Calculated properties

Compound, Space group, System, Theory, "Calculated direct gap E_g,dir [eV]"
LaYLu2O6, "Pm, No. 6", "+2% uniaxial strain along [100], other dimensions held", revPBE, 3.575
Li2NbBiO6, R-3, -, HSE06@PBE, 2.814